First-principles data

* Y6Co2Bi (space group Immm): r2SCAN average Bader volume of Y 22.1 Å³, average Bader volume of Co 29.0 Å³, average Bader volume of Bi 45.8 Å³
* Sr2ZnPtO6 (space group #87): r2SCAN average Bader volume of Sr 15.8 Å³, average Bader volume of Zn 8.0 Å³, average Bader volume of Pt 10.9 Å³, average Bader volume of O 12.2 Å³
* RbLi2VS4 (space group Ama2): r²SCAN+rVV10 theoretical VBM–CBM gap 1.72 eV
* NaTl2GaF6 (space group #225): r2SCAN theoretical VBM–CBM gap 4.89 eV
* LuFe6Sn6 (space group #191): r2SCAN d ln μ/d ln V of the magnetic moment μ 0.75, bulk modulus 104 GPa
* KPtSn3 (space group #107): r2SCAN λ_dip (reflectance) 540 nm, reflectivity at the dip 47 %
* Sr3BiP (space group #62): r²SCAN+rVV10 mean Bader charge on strontium atoms 1.39 e, mean Bader charge on bismuth atoms -2.05 e, mean Bader charge on phosphorus atoms -2.12 e
* BaAg12 (space group #139): r2SCAN shortest Ag–Ag bond length 2.77 angstrom, Ba–Ag nearest-neighbor distance 3.43 angstrom